First-principles data

Mo(N(CH3)2)4 adsorbed on the Mo(321) surface carrying 5.4 preadsorbed Al atoms per nm², A = 1.67 nm² | rev-vdW-DF2 | maximum Mo-N bond length within the adsorbate 2.38 Å | maximum C-N bond length within the adsorbate 1.48 Å | d_Mo–C of the adsorbed species 2.66 Å | d_C–H of the adsorbed species 1.14 Å